Computed values

Formula; Symmetry; System; Theory; Remark; Result
m-HfO2; -; interstitial silver atom (Ag_i), total spin moment of 0 μB in the +1 charge state and 1 μB in the 0 charge state; HSE06; "one charge is never the lowest (negative U); the host also self-traps holes; such values missed their lab check"; PL FWHM (0 K, hole capture, initial charge 0) 0.52 eV
Si; -; tin on a lattice site next to an interstitial hydrogen atom (Sn_Si–H_i), total magnetic moment 0 μB for q = +1 and 1 μB for q = 0, metastable configuration at q = 0; r2SCAN; "one charge is never the lowest (negative U); such values missed their lab check"; PL FWHM (0 K, hole capture, initial charge 0) 0.04 eV
GaN; -; antimony substituting for nitrogen (SbN), total spin moment of 2 μB in the +2 charge state and 1 μB in the +1 charge state; HISS; "the spin is unsure; such values missed their lab check"; emission linewidth at 0 K for electron capture by the +2 charge state 0.39 eV
beta-Si3N4; P63/m, #176; mercury substituting for silicon (HgSi), total spin moment of 1 μB in the -3 charge state and 0 μB in the -4 charge state; HISS; "it has rearranged away from the named sites; one charge is never the lowest (negative U); an unsure charge correction; such values missed their lab check"; PL FWHM (0 K, hole capture, initial charge -4) 0.47 eV
4H-SiC; P63mc, #186; beryllium substituting for carbon (BeC), at the k site of C, total magnetic moment 1 μ_B for q = -1 and 0 μ_B for q = -2; DD-r2SCAN; "the same atoms are lower as another defect; such values missed their lab check"; "emission linewidth at 0 K for electron capture by the -1 charge state 0.39 eV; PL FWHM (0 K, hole capture, initial charge -2) 0.40 eV"